Calculated properties

We ran r2SCAN+rVV10 on a heterobilayer of ZrSSe over HfSe$_{2}$, stacked AbC BaC, with atomic planes S, Zr, Se from the bottom up in the upper layer (sites lettered from the bottom, anions in capitals, strained to a common lattice) (remark: not checked against measurements) and found that its energy referenced to the AbC AcB stacking order is -2.71 meV per unit cell, its d$_{int}$ (distance between the layers' facing atomic planes) is 3.130 Å, its out-of-plane potential difference (top minus bottom, in vacuum) is -117.1 mV, its wavenumber of the rigid-layer shear mode is 13.3 1/cm, its rigid-layer LBM frequency is 30.7 1/cm and its areal density of electrons transferred from the bottom to the top layer is 1.43 ×10¹² cm⁻².
When a bilayer of PtSSe (S-Pt-Se from the bottom) on PtSe2 in AbC CbA stacking (sites lettered from the bottom, anions in capitals, strained to a common lattice) is calculated with HSE06-D3(BJ) on r2SCAN+rVV10 geometries (remark: not checked against measurements; sensitive to the layer spacing, which this method didn't relax), the energy referenced to the AbC AcB stacking order is 196.84 meV per unit cell.